DFT results

1. HgZn2Cd2STe4 (P1, no. 1), P1 ordered phase, 50% dissimilar pairs: PET-OMat-S (machine-learned potential) ΔE relative to the C2 configuration 10.18 meV atom⁻¹
2. MgLi2SiS2Se2 (Fmm2): r2SCAN (remark: doubtful: it includes the strain energy of another functional's geometry) ΔE relative to the C2 configuration 4.705 meV atom⁻¹